{"formula": "ordered W₀.₅Mo₀.₅F₃", "sg": "No. 148", "xc": "r2SCAN+U", "highest magnetic moment on any atom [μ_B]": 1.74, "magnetic polarization J [T]": 0.00, "ferromagnetic stabilization energy relative to the lowest competing magnetic order [meV per magnetic atom]": -12.3}
{"formula": "Ag₃RbCs₂Sb₂", "sg": "No. 166", "xc": "r2SCAN", "theoretical density [g/cm3]": 5.15, "signed distance to the hull of all other phases (positive above) [meV/atom]": 30, "energy of cohesion [eV per atom]": 2.38}
{"formula": "K2CaSe2", "sg": "P-3m1", "xc": "HSE06", "calculated VBM–CBM gap [eV]": 3.04}
{"formula": "dicalcium stannide", "sg": "No. 194", "xc": "r2SCAN", "net magnetic moment μ [μ_B/atom]": 0.00}